Calculated properties

Ti₃Ta₃Ru₄Cu₂ [P3̄m1, no. 164], neutral titanium vacancy (8-fold site), 36-atom supercell, referenced to the pure elements / PBE / ΔEf: 2.4 eV
Si₇Ge₆Sn [Cm, no. 8], neutral hydrogen in an interstitial position, 42-atom supercell, referenced to the pure elements / r2SCAN (remark: doubtful: it includes the strain energy of another functional's geometry) / ΔEf: 1.6 eV